Computed values

According to r2SCAN+rVV10, a substrate-free Hf0.5Zr0.5O2 film 8 cation layers thick, cut parallel to the (112) plane of the tetragonal P42/nmc crystal (3.6 × 3.6 × 5.2 Å cell setting, Hf/Zr ordered in alternate layers, 1 excess O bound as peroxide per 37 Å² of each surface) (remark: not checked against measurements) has an average surface M–O_2c bond length of 2.02 angstrom, a mean Bader charge qB of μ_2-O at the surface of -1.24 e, an average surface M–O_3c bond length of 2.10 angstrom, a mean Bader charge qB of μ_3-O at the surface of -1.30 e, a mean bond length of peroxide O bound to 2 cations (at the surface) of 2.21 Å and a mean Bader charge of peroxide O bound to 2 cations (at the surface) of -0.68 e.